Calculations on SnGeSi2O8 [C2, No. 5] with GGA-PBE yield an a-axis lattice constant of 7.292 Å, a lattice parameter b of 7.273 Å, a unit cell dimension c of 7.361 Å, a ρ of 3.195 g/cm^3, a mean nearest-neighbor separation of 1.674 Å and an angle between the a and c axes of the conventional cell of 90.04 deg. With GGA-PBEsol, we obtain for a sheet of GeSb2S4 (+0.5% biaxial strain in its plane) (remark: doubtful) an IP of 5.1 eV.